Task: estimate the r2SCAN meta-GGA result for monoclinic Cs3AgAuI5 in Cc, #9.
Answer: mass density 4.89 g cm⁻³, decomposition energy ΔE_d (compound minus competing phases) 51 meV/atom and cohesion energy 2.59 eV/atom

Task: estimate the r2SCAN meta-GGA result for triclinic KCu3Te2 in P-1, #2.
Answer: mass density 5.74 g cm⁻³ and cohesion energy 3.20 eV/atom

Q: What does r²SCAN+rVV10 give for orthorhombic Tl2TeS2 in Cmc2_1, #36?
A: The mass density is 7.03 g cm⁻³, the decomposition energy ΔE_d (compound minus competing phases) is 24 meV/atom and the cohesion energy is 2.95 eV/atom.

Task: estimate the r2SCAN meta-GGA result for cubic Ta2ReTc in Fm-3m, #225.
Answer: mass density 16.69 g cm⁻³, decomposition energy ΔE_d (compound minus competing phases) -2 meV/atom, cohesion energy 7.97 eV/atom and Fermi-level density of states 0.24 per eV per atom

Task: estimate the r2SCAN meta-GGA result for rhombohedral ZrTiN2 in R-3m, #166.
Answer: mass density 6.43 g cm⁻³, cohesion energy 6.87 eV/atom and Fermi-level density of states 0.40 per eV per atom

Task: estimate the GGA-PBEsol result for tetragonal MgPd2Cd2 in I4/mmm, #139.
Answer: mass density 9.07 g cm⁻³ and Fermi-level density of states 0.39 per eV per atom

Q: What does r²SCAN+rVV10 give for HgPd2Se3 in P-3m1?
A: The mass density is 8.71 g cm⁻³, the decomposition energy ΔE_d (compound minus competing phases) is -27 meV/atom, the cohesion energy is 3.33 eV/atom and the Fermi-level density of states is 0.14 per eV per atom.

Task: estimate the r²SCAN+rVV10 result for tetragonal Ba2HfNbO6 in P4/mmm, #123.
Answer: mass density 7.56 g cm⁻³, decomposition energy ΔE_d (compound minus competing phases) 29 meV/atom, cohesion energy 6.93 eV/atom and Fermi-level density of states 0.18 per eV per atom

Task: estimate the r²SCAN+rVV10 result for La2AsO4(N3) in P-1.
Answer: mass density 4.51 g cm⁻³ and decomposition energy ΔE_d (compound minus competing phases) 106 meV/atom

Task: estimate the DFT-LDA result for orthorhombic BiP in Cmc2_1, #36.
Answer: mass density 8.13 g cm⁻³ and Fermi-level density of states 0.10 per eV per atom

Q: What does r²SCAN+D4 give for monoclinic ZrTe2Se in P2_1/m, #11?
A: The mass density is 6.21 g cm⁻³, the decomposition energy ΔE_d (compound minus competing phases) is 46 meV/atom and the Fermi-level density of states is 0.12 per eV per atom.

Task: estimate the r²SCAN+rVV10 result for tetragonal Na2CaTeI2 in I4/mmm, #139.
Answer: mass density 4.01 g cm⁻³ and cohesion energy 3.24 eV/atom

Q: What does r²SCAN+rVV10 give for monoclinic K3Cu2AuAs2 in C2/m, #12?
A: The mass density is 4.99 g cm⁻³, the decomposition energy ΔE_d (compound minus competing phases) is 2 meV/atom and the cohesion energy is 3.07 eV/atom.

Task: estimate the r2SCAN meta-GGA result for tetragonal LaPtSn3 in I4mm, #107.
Answer: mass density 8.88 g cm⁻³, cohesion energy 4.58 eV/atom and Fermi-level density of states 0.253 per eV per atom

Q: What does GGA-PBEsol give for BiThTe in I4/mmm?
A: The mass density is 10.47 g cm⁻³ and the Fermi-level density of states is 0.53 per eV per atom.

When BPO4 (I-4) is measured, the density is 2.81 g/cm³.
Task: estimate the r2SCAN meta-GGA result for cristobalite-type BPO4 in I-4, #82.
Answer: mass density 2.79 g cm⁻³, decomposition energy ΔE_d (compound minus competing phases) -185 meV/atom and cohesion energy 5.97 eV/atom